At the r2SCAN meta-GGA level, Se substituting for Cl in Cs2AgAuCl2Br4 (space group I4/mmm) (1 in 8) (remark: doubtful) shows a substitution energy of 2.5 eV.

According to DFT-LDA, Bi$_{\mathrm{Sn}}$ (next to 3 Ge and 1 Si) in Sn$_2$Ge$_7$Si$_3$ (space group Cm) (1-in-6 replacement) (remark: doubtful: it includes the strain energy of another functional's geometry) has a substitution energy of 0.9 eV.

At the r2SCAN+D3(BJ)-ATM level, W$_{\mathrm{Ta}}$ in TaHfSe (space group P4/nmm) (1-in-8 replacement) shows a substitution energy of 0.2 eV.

According to r2SCAN meta-GGA, Si$_{\mathrm{C}}$ in Hf$_6$C (space group P$\bar{3}$1m) (1-in-4 replacement) (remark: doubtful) has a substitution energy of 2.9 eV.

At the PET-OMat-S (machine-learned potential) level, As$_{\mathrm{N}}$ in NiCN$_2$ (space group Cmcm) (1-in-16 replacement) shows a substitution energy of 2.7 eV.

At the r2SCAN meta-GGA level, Au$_{\mathrm{Ir}}$ (site 2 of 3) in Ir$_4$FeY$_2$P$_3$ (space group C222) (1-in-12 replacement) shows a substitution energy of 2.1 eV.

According to r2SCAN meta-GGA, Sn$_{\mathrm{Fe}}$ in CsCl-type AlFe (1-in-16 replacement) (remark: doubtful: the cells may be in different spin or electronic states, so their differences needn't come from the stated change) has a substitution energy of 0.4 eV.

According to BEEF-vdW, As$_{\mathrm{S}}$ (next to 3 Cd and 1 Mg) in HgCd$_3$Mg$_2$S$_6$ (space group Cm) (1-in-18 replacement) (remark: doubtful: it includes the strain energy of another functional's geometry) has a substitution energy of 2.6 eV.

At the DFT-LDA level, Se$_{\mathrm{I}}$ in KRbBrI (space group P4/mmm) (1-in-8 replacement) (remark: doubtful: it includes the strain energy of another functional's geometry) shows a substitution energy of 3.2 eV.

According to DFT (PBEsol), Cd$_{\mathrm{Ga}}$ (site 1 of 2) in Ga$_2$Zn$_3$Ge$_3$N$_8$ (space group Cmm2) (1-in-4 replacement) has a substitution energy of 2.9 eV.

At the r2SCAN meta-GGA level, Se$_{\mathrm{P}}$ in Pd$_3$Ba$_8$P (space group R$\bar{3}$m) (1-in-4 replacement) shows a substitution energy of -1.5 eV.

According to PET-OMat-S (machine-learned potential), Au$_{\mathrm{Ru}}$ in RuTa$_2$ (space group P$\bar{3}$m1) (1-in-12 replacement) has a substitution energy of 1.5 eV.

According to OFR2, Au substituting for Ru in RuO2 (space group Pa-3) (1 in 16) (remark: doubtful: it includes the strain energy of another functional's geometry) has a substitution energy of 3.5 eV.

According to DFT (PBEsol), Al substituting for Ga in Ta10Ga6N (space group P-31m) (1 in 12) has a substitution energy of 0.3 eV.

At the DFT (PBEsol) level, Zn substituting for Sn in MgCu4Sn (space group F-43m) (1 in 4) shows a substitution energy of 0.6 eV.

According to PET-OMat-S+D3(BJ) (machine-learned potential), Ge_{P} in BaSrAg2P2 (space group P-3m1, #164) (1/8 substitution) has a substitution energy of 1.2 eV.

At the DFT-LDA level, As$_{\mathrm{O}}$ (site 3 of 3) in MoInO$_4$F (space group C2/m) (1-in-16 replacement) (remark: doubtful: it includes the strain energy of another functional's geometry) shows a substitution energy of 5.3 eV.

According to DFT (PBEsol), Sn$_{\mathrm{V}}$ in VTaGe (space group P$\bar{6}$2m) (1-in-9 replacement) has a substitution energy of 2.1 eV.

According to DFT (PBEsol), In$_{\mathrm{Zn}}$ (next to 4 Au, 4 Ir and 6 Zn) in Zn$_3$AuIr$_2$ (space group P4/mmm) (1-in-12 replacement) has a substitution energy of 0.5 eV.

At the SevenNet-0 (machine-learned potential) level, Bi substituting for Sn in Pb3SnS4 (space group Pm) (1 in 4) (remark: doubtful: it includes the strain energy of another functional's geometry) shows a substitution energy of 0.3 eV.

According to DFT (PBEsol), Zn$_{\mathrm{In}}$ in InAg$_2$Mg$_2$ (space group P4/mbm) (1-in-6 replacement) (remark: doubtful) has a substitution energy of 0.5 eV.

At the r2SCAN+rVV10 level, Mn$_{\mathrm{Fe}}$ (site 2 of 2) in SnTlFe$_2$O$_6$ (space group R3) (1-in-8 replacement) (remark: doubtful: it includes the strain energy of another functional's geometry) shows a substitution energy of -1.4 eV.

At the r2SCAN meta-GGA level, Cl$_{\mathrm{S}}$ in Sc$_4$SbS$_2$ (space group P2$_1$/m) (1-in-8 replacement) shows a substitution energy of 1.7 eV.

At the SevenNet-0 (machine-learned potential) level, Ga$_{\mathrm{Zn}}$ in ZnCu$_2$SiSSe$_3$ (space group Cm) (1-in-4 replacement) shows a substitution energy of 0.4 eV.